Simulation summary

MoP (molybdenum phosphide) (No. 187), interstitial F, under 1 bar of F2, if no compound forms by DFT-r2SCAN (remark: not checked against measurements) → base-10 logarithm of the solid solubility of fluorine at 100 °C in atoms per matrix atom -13.3, base-10 logarithm of the solid solubility of fluorine at 400 °C in atoms per matrix atom -9.5, base-10 logarithm of the solid solubility of fluorine at 800 °C in atoms per matrix atom -7.7